DFT results

PBEsol predicts that the (112̄0) rhombohedral RuRh surface (R3̄m) (t_film = 5.3 Å) has a surface formation energy of 3.1 J/m2.